Relaxed structures from a DFT study of an As vacancy near the interface of Al2O3 on cation-terminated In0.5Ga0.5As(001)

They can include metastable forms and reference structures, such as a clean host or a free molecule. Learned potentials proposed many of the starting structures, and made any amorphous part.

A periodic cell (Al116As95Ga56H4In56O196, charge +2, net moment 1 μB), relaxed in HSE06:
523
Lattice="11.849 11.7451 0 -11.849 11.7451 0 0.4268 0.5867 31.418" pbc="T T T"
In -5.331 5.636 0.027
In -5.337 17.396 0.007
Ga -2.756 3.149 0.096
O -3.989 10.589 0.13
O 7.864 10.589 0.126
In 0.502 11.848 0.069
In -11.365 11.87 0.055
Ga -2.768 14.885 0.07
Ga 2.662 3.334 0.228
Ga 2.67 15.059 0.227
In -0.409 6.605 0.272
In -0.429 18.372 0.269
In -5.709 11.807 0.462
In 6.144 11.81 0.456
Ga -8.935 9.185 0.838
Ga 2.932 9.167 0.835
Ga -2.882 9.271 0.829
Ga 8.971 9.281 0.834
As 4.4 4.759 1.514
As 4.399 16.496 1.515
As -1.589 16.466 1.644
As -1.583 4.725 1.664
As -4.197 13.558 1.654
As 7.657 13.557 1.659
As -4.307 19.209 1.743
As -4.311 7.462 1.751
As 1.562 7.475 1.823
As -10.153 13.424 1.816
As 1.701 13.414 1.821
As 1.55 19.232 1.823
As -1.298 10.779 1.865
As 10.555 10.788 1.866
As -7.419 10.639 2.01
As 4.439 10.633 2.003
In 0.062 3.226 3.102
In -5.912 15.024 3.062
In 0.06 14.973 3.086
In 5.945 15.026 3.065
Ga -2.946 6.085 3.249
Ga 3.121 6.095 3.186
Ga -2.816 12.116 3.212
Ga 9.039 12.12 3.219
Ga -2.946 17.827 3.24
Ga 3.122 17.848 3.175
In -5.84 8.97 3.265
In 6.019 8.971 3.262
In 0.094 9.126 3.29
In 0.095 20.886 3.3
Ga -8.832 12.109 3.395
Ga 3.027 12.102 3.391
As 1.703 4.638 4.623
As -4.205 10.543 4.612
As 7.654 10.542 4.612
As 1.703 16.388 4.601
As -1.517 1.856 4.709
As -4.31 4.634 4.694
As -7.494 7.608 4.727
As -1.531 7.595 4.669
As 4.361 7.61 4.724
As -7.373 13.566 4.714
As -1.521 13.6 4.693
As 4.486 13.562 4.705
As -4.314 16.377 4.685
As -1.529 19.338 4.662
As -10.16 10.567 4.798
As 1.698 10.55 4.779
In 0.112 6.134 6.085
In 5.994 6.146 6.146
Ga -2.88 9.088 6.123
Ga 8.988 9.095 6.12
In -5.799 12.001 6.104
In 6.07 12.013 6.098
In 0.056 12.07 6.124
Ga 3.063 14.994 6.129
In 0.123 17.883 6.077
In 0.058 0.344 6.165
Ga -2.902 3.24 6.186
Ga 3.049 3.231 6.159
In -5.851 6.15 6.153
Ga -8.81 9.09 6.219
Ga 3.054 9.098 6.212
Ga -2.906 14.982 6.173
As -1.494 4.713 7.615
As 4.405 4.693 7.638
As -4.249 7.637 7.613
As 1.668 7.607 7.62
As 7.62 7.62 7.591
As -7.412 10.577 7.617
As -1.526 10.575 7.59
As 4.456 10.584 7.613
As 10.329 10.57 7.612
As -4.243 13.474 7.626
As 1.679 13.533 7.582
As 7.609 13.478 7.638
As -1.486 16.447 7.587
As 4.408 16.436 7.63
As 1.664 19.338 7.628
As 1.675 1.794 7.656
In 0.036 9.069 9.032
Ga 3.079 12.098 9.013
Ga -2.832 17.914 9.049
In 0.078 3.275 9.134
Ga 3.02 6.143 9.07
Ga -2.863 6.169 9.069
In -5.858 9.084 9.084
In 6.063 9.115 9.05
Ga -8.802 12.029 9.069
Ga -2.878 12.013 9.088
Ga 8.985 12.029 9.099
In -5.839 14.957 9.073
In 0.083 14.973 9.075
In 6.013 14.966 9.079
Ga 3.038 17.883 9.086
In 0.062 20.825 9.061
As 1.623 10.633 10.435
As -4.236 4.712 10.537
As 4.479 7.559 10.518
As -10.185 10.547 10.517
As -4.26 10.552 10.546
As -7.439 13.499 10.545
As -4.189 16.428 10.503
As 4.413 19.329 10.549
As 1.649 4.803 10.643
As -1.503 7.628 10.58
As 7.621 10.552 10.579
As -1.49 13.477 10.552
As 4.417 13.505 10.563
As 10.353 13.501 10.581
As 1.664 16.438 10.562
As -1.493 19.348 10.569
Ga 3.308 9.367 11.583
Ga 3.002 3.213 11.952
Ga -2.866 3.265 11.998
In 6.176 6.188 12.018
Ga -2.939 9.048 11.996
Ga 8.993 9.067 12.02
In 11.942 11.993 12.022
In -5.816 12.052 12.009
In 6.064 12.081 12.018
Ga -2.83 14.985 12
Ga 3.036 14.98 12.008
In 6.023 17.895 12.045
Ga 3.001 20.785 11.952
In 0.11 12.051 12.06
In 0.104 17.899 12.071
In 0.113 6.319 12.209
As -7.46 10.511 13.338
As -7.276 16.331 13.339
As -1.556 10.524 13.414
As 4.392 10.514 13.391
As 1.655 1.804 13.459
As -1.527 4.736 13.548
As -4.238 7.599 13.543
As 10.336 10.512 13.49
As -4.185 13.53 13.46
As 1.661 13.557 13.513
As 7.628 13.583 13.5
As -1.46 16.387 13.539
As 4.417 16.408 13.487
As 1.673 19.391 13.544
As -4.14 19.336 13.584
Ga -8.789 11.991 14.744
Ga 3.02 11.986 14.815
In 6.022 9.117 14.868
In -5.872 9.153 14.878
Ga -2.848 12.036 14.914
Ga 8.97 12.028 14.882
Ga 3.055 17.867 14.943
In -0.068 3.119 14.967
In -5.797 14.887 15.01
In 5.933 14.925 15.016
In -0.03 20.746 15.039
Ga 3.563 5.742 15.141
Ga -2.882 6.146 15.097
In 0.085 14.963 15.12
Ga -2.771 17.806 15.077
In -0.388 9.096 15.218
As 1.561 10.558 16.228
As -10.267 10.723 16.221
As 1.965 4.357 16.251
As -4.384 10.748 16.309
As 7.442 10.76 16.303
As -7.233 13.098 16.297
As 4.515 7.561 16.41
As 4.513 13.168 16.356
As 4.498 19.329 16.371
As -1.44 13.305 16.514
As 10.33 13.335 16.516
As -4.157 16.274 16.528
As 7.602 16.293 16.519
As 1.785 16.429 16.498
As -1.413 19.187 16.674
As -1.493 7.357 16.77
Ga 2.904 20.823 17.404
Ga -3.121 9.075 17.515
Ga 8.813 9.128 17.463
Ga 2.861 9.002 17.561
Ga -8.647 14.405 17.678
Ga 3.08 14.613 17.655
In -5.466 6.439 17.807
In -5.325 18.208 17.794
In 0.407 0.52 18.022
Ga -2.94 14.532 18.028
Ga 8.844 14.619 18.023
In 0.443 12.159 18.067
O 1.486 7.833 18.234
O 1.548 19.767 18.158
In 1.63 5.775 18.269
In -5.7 12.083 18.314
In 6.133 12.132 18.33
In 0.57 17.931 18.321
O -4.514 8.155 18.413
O 7.449 8.185 18.396
O 1.646 2.135 18.615
O 1.624 13.821 18.601
O -3.985 13.231 18.947
O 7.868 13.267 18.944
H -2.205 3.753 19.02
O 3.276 9.964 18.98
O -7.492 15.104 18.955
O 4.335 15.088 18.953
H -2.197 15.446 19.04
O -9.012 10.05 19.08
O -3.166 10.162 19.145
O 8.868 10.187 19.061
O 3.366 6.015 19.534
O 3.352 17.771 19.527
O -7.494 12.489 19.58
O 4.42 12.475 19.628
Al 1.403 20.748 19.596
O -6.125 10.287 19.675
O 5.964 10.381 19.75
O 0.812 4.661 19.823
Al 4.64 4.837 19.817
Al 0.868 8.354 19.77
O -0.612 9.235 19.847
Al -4.662 9.293 19.776
Al 7.375 9.329 19.776
O 0.735 16.352 19.765
Al 4.564 16.589 19.804
O -5.783 17.627 19.768
O 6.049 17.59 19.797
O 11.684 11.817 19.948
O -0.276 21.121 19.866
O -0.201 11.675 19.968
Al 1.199 2.953 20.121
Al -1.741 10.661 20.147
Al 10.255 10.664 20.133
Al -7.809 10.832 20.146
Al 1.18 14.687 20.08
Al 4.205 10.794 20.155
O -0.014 18.709 20.453
Al -7.416 14.002 20.614
Al 4.42 14.009 20.599
O 0.02 7.081 20.712
O -0.352 2.552 20.832
Al -3.81 13.23 20.772
Al 8.046 13.252 20.77
O -0.353 14.216 20.814
O 2.272 8.355 20.869
O -5.537 13.981 20.907
O 6.317 13.992 20.919
Al 3.104 18.559 21.018
O 2.311 20.084 20.953
O 2.657 2.944 21.11
Al 3.149 6.881 21.05
O -2.256 12.262 21.109
O 9.611 12.256 21.122
O 2.625 14.678 21.097
O -4.691 8.231 21.227
O 7.274 8.206 21.181
Al 0.481 17.256 21.242
Al 0.491 5.544 21.311
Al -0.791 20.093 21.33
Al -5.658 6.71 21.37
Al 6.271 6.735 21.352
O -7.059 15.794 21.391
O 4.766 15.784 21.388
O -2.234 21.272 21.364
Al -0.977 8.434 21.495
O -2.359 9.67 21.533
O -3.244 14.851 21.51
O 8.604 14.874 21.512
Al -0.394 12.565 21.626
Al 11.445 12.628 21.648
O -8.646 10.649 21.789
O 3.277 10.633 21.784
O -4.483 11.933 21.924
Al -1.509 15.018 21.944
Al -5.058 15.433 21.936
Al 6.747 15.458 21.933
Al -1.53 3.32 21.959
O 2.186 5.69 21.992
O 4.622 6.954 21.951
O 7.396 11.98 21.955
O 2.132 17.405 22
O 4.556 18.672 22.001
O -0.895 4.96 22.24
O -7.499 12.933 22.177
O 4.351 12.971 22.192
O -0.865 16.652 22.22
O -4.868 17.192 22.344
Al 2.176 9.304 22.397
O -10.569 12.711 22.384
O 1.282 12.654 22.384
Al 3.091 15.829 22.447
O 6.944 17.208 22.377
Al 3.11 4.103 22.453
O -2.041 7.441 22.52
O 0.342 9.136 22.5
O -1.895 19.145 22.465
Al -3.294 20.304 22.492
O 0.375 20.802 22.528
Al 2.189 21.011 22.472
Al -3.457 8.606 22.569
Al -5.828 12.827 22.645
Al 6.027 12.867 22.637
Al -2.84 11.458 22.803
Al 9.017 11.529 22.821
Al -8.956 12.124 22.828
Al 2.921 12.113 22.809
O -0.963 11.458 23.034
O 10.904 11.45 23.012
O -0.807 2.34 23.249
O -0.798 14.074 23.257
O -5.287 14.437 23.37
O 6.568 14.466 23.38
Al -1.591 6.073 23.52
O 2.891 8.104 23.549
Al -1.529 17.777 23.485
O 1.62 3.788 23.591
O 8.607 9.975 23.648
O 1.636 15.487 23.616
O 2.907 19.858 23.636
O 4.19 4.776 23.706
O -3.338 9.993 23.746
O 4.177 16.506 23.706
Al 1.071 2.092 23.795
Al 3.825 6.576 23.828
O 7.648 7.704 23.82
Al 0.011 10.281 23.838
Al 1.072 13.798 23.788
Al 3.819 18.31 23.823
Al -0.011 21.978 23.811
O -4.283 7.713 23.896
O -2.971 12.903 23.94
O 1.842 10.345 24.032
O 8.885 12.933 23.972
Al -4.53 17.751 24.039
Al -4.601 6.009 24.079
O 1.828 22.098 24.057
O -2.863 16.936 24.238
O -2.907 5.208 24.26
O -0.088 6.397 24.422
O -5.642 12.209 24.396
O 6.214 12.23 24.394
O 2.825 13.027 24.357
O -9.023 13.067 24.355
O -0.065 18.101 24.44
Al -4.463 13.511 24.605
Al 7.376 13.539 24.618
Al 1.194 5.147 24.722
O 5.316 6.844 24.711
Al 1.211 16.849 24.734
O 5.291 18.557 24.757
Al -1.512 13.429 24.904
Al 10.342 13.46 24.925
Al 2.435 8.972 25.035
Al 8.217 8.961 25.086
Al 2.424 20.74 25.093
O 0.272 1.493 25.239
O 2.642 5.985 25.226
Al -3.678 8.954 25.156
O -0.799 9.586 25.233
O 0.266 13.185 25.229
Al -6.768 16.401 25.24
O -5.017 16.549 25.234
O -0.792 21.317 25.234
Al 5.042 16.403 25.258
O 6.803 16.535 25.272
O 2.653 17.689 25.258
O -5.489 9.562 25.448
O 6.398 9.571 25.384
O -2.343 19.328 25.545
O -2.352 7.587 25.559
Al -3.3 4.166 25.729
Al -0.426 7.806 25.705
Al -3.278 15.898 25.713
Al -0.419 19.523 25.699
O -1.584 3.397 25.784
O -1.581 15.113 25.789
Al -6.439 8.165 25.923
Al 5.437 8.185 25.875
Al -5.748 11.246 25.886
Al 6.116 11.246 25.869
Al -8.134 13.235 25.89
Al 3.715 13.215 25.886
O -7.199 14.793 25.968
O 4.633 14.783 25.977
O -3.982 14.278 26.053
O 7.871 14.283 26.078
O 1.279 8.338 26.17
O 3.757 8.767 26.156
O 1.268 20.069 26.205
O 3.743 20.521 26.215
O 1.058 4.342 26.297
O -2.084 12.261 26.288
O 9.787 12.271 26.293
O 1.057 16.057 26.319
O 4.61 11.826 26.549
O -7.249 11.845 26.556
O -3.23 9.712 26.728
O 8.63 9.723 26.678
Al -1.544 10.527 26.706
Al 10.322 10.526 26.694
Al 0.76 1.078 26.847
Al 0.761 12.808 26.841
O 4.548 5.386 26.877
O 4.544 17.113 26.92
Al 2.643 5.136 27.006
O -0.681 6.598 27.048
Al 2.636 16.861 27.031
O -0.688 18.326 27.05
Al -2.45 18.416 27.048
Al -0.401 3.697 27.09
Al -2.446 6.673 27.065
O -5.248 7.475 27.093
O 6.603 7.495 27.065
O 0.26 11.194 27.064
O 2.415 13.239 27.124
O -9.434 13.263 27.125
Al -0.408 15.422 27.1
O 0.278 22.946 27.056
O -4.881 12.079 27.229
O 6.979 12.075 27.218
O -3.112 16.812 27.248
O -3.105 5.067 27.268
Al 8.491 13.045 27.384
Al -3.367 13.056 27.386
Al 2.633 8.127 27.554
Al 2.619 19.857 27.593
Al -6.983 15.444 27.733
Al 4.869 15.422 27.744
O -0.274 2.103 27.872
O -0.276 13.824 27.877
O 1.949 6.49 27.956
Al 7.663 8.862 28.017
O 1.939 18.215 27.986
Al 5.618 6.364 28.104
Al -4.189 8.842 28.063
Al 5.62 18.083 28.133
O 3.118 3.847 28.196
O -0.994 9.46 28.207
O 3.117 15.565 28.217
O -0.999 21.227 28.209
Al 0.296 6.236 28.439
O 4.197 7.6 28.361
O 6.093 9.729 28.428
Al 5.437 12.134 28.356
Al -6.415 12.166 28.368
Al 0.279 17.965 28.447
O 4.191 19.324 28.392
O -2.956 7.475 28.484
O -5.745 9.704 28.478
O -6.925 13.884 28.484
O 4.929 13.857 28.481
O -3.094 14.446 28.53
O 8.822 14.437 28.543
O -5.581 16.399 28.46
O 6.284 16.369 28.477
O -2.962 19.234 28.454
Al 0.397 10.419 28.606
Al 0.389 22.19 28.613
O -0.067 4.527 28.679
O 1.995 9.545 28.655
Al -3.844 15.998 28.713
Al 8.026 15.982 28.729
O -0.08 16.254 28.691
O 1.984 21.299 28.674
O -2.592 12.089 28.847
O 9.252 12.084 28.841
Al -8.753 13.734 28.757
Al 3.098 13.71 28.757
O -8.115 11.936 29.145
O 3.735 11.917 29.142
Al -1.224 13.128 29.244
Al 10.581 13.183 29.228
Al -6.641 8.567 29.434
Al 5.218 8.586 29.404
Al -1.835 20.241 29.447
Al -1.822 8.489 29.463
O -3.364 9.525 29.526
O 8.464 9.526 29.501
O 6.185 7.128 29.736
O -0.366 7.209 29.68
Al -8.8 10.499 29.745
Al 3.05 10.484 29.744
O -0.056 11.762 29.725
O -0.39 18.95 29.677
O -0.072 23.549 29.711
O -5.668 7.108 29.761
Al -3.771 11.176 29.782
Al 8.081 11.175 29.78
O 6.529 12.047 29.837
O -5.321 12.055 29.841
O 1.737 2.164 29.917
O 1.733 13.879 29.919
Al 0.647 3.562 30.018
Al 0.649 15.284 30.02
O -3.532 4.76 30.45
O -3.542 16.516 30.436
O -0.95 2.71 30.563
O -7.664 9.393 30.574
O 4.199 9.387 30.564
O -0.954 14.427 30.558
H -7.708 15.034 30.677
H 4.153 15.003 30.687
O 1.491 4.673 31.071
O 1.496 16.388 31.075
O -1.386 8.792 31.192
O -9.694 10.801 31.228
O 2.16 10.774 31.23
O -1.395 20.556 31.176
